First-principles data

We ran r2SCAN + spin-orbit coupling + Boltzmann transport with a constant mean free path on C15 NaPt2 (Fd-3m) (r2SCAN structure) (remark: not checked against measurements) and found that its transverse Lorentz-force magnetoresistance Δρ/ρ (mean over three axes, B × MFP = 100 T nm) is 0.91 %, its transverse Lorentz-force magnetoresistance Δρ/ρ (mean over three axes, B × MFP = 1000 T nm) is 31 %, its orbital Δρ∥/ρ0 averaged over three axes at Bℓ = 100 T·nm is 0.46 % and its orbital Δρ∥/ρ0 averaged over three axes at Bℓ = 1000 T·nm is 12 %.
When an F atom (in C4F5; bonded to C; F-C 1.40 Å) of reacted hexafluorobutadiene (split into C4F5 (on Ni and Si) and F (on Si)) on pristine (010) facet of Pnma NiSi (smallest lattice constant b) (surface coverage 0.89 nm⁻²) is calculated with RPBE ΔSCF on r2SCAN+rVV10 geometries (remark: its lab check passed, but had no case like this; the thin slab distorts; the surface is metastable, as it has a lower form; other products may be lower), the binding energy Eb of the fluorine 1s level with respect to the Fermi energy after calibration to one experimental line is 684.99 eV.
We ran r2SCAN+rVV10 on polar orthorhombic Hf₀.₅Zr₀.₅O₂ (space group 29) with cation-site La at 6.25% and compensating O vacancies on 1.56% of the O sublattice (εxx = εyy = -2% referred to the polar phase's (001) plane, this phase's own lowest-energy orientation, one SQS realization, Hf₁₅Zr₁₅La₂O₆₃) and found that its mean qB(La) is 2.14 e, its mean qB(Hf) is 2.73 e, its mean qB(Zr) is 2.68 e and its mean qB(O) is -1.35 e.
When the reaction 4 Mo(s) + N2H4(g) → 2 Mo2N(s) + 2 H2(g) is calculated with optB88-vdW//rev-vdW-DF2 (remark: not checked against measurements), the reaction energy from total electronic energies is -2.59 eV, the reaction free energy at 200 °C with each gas at 1 bar is -3.53 eV, the reaction free energy at 300 °C with each gas at 1 bar is -3.63 eV and the reaction free energy at 400 °C with each gas at 1 bar is -3.73 eV.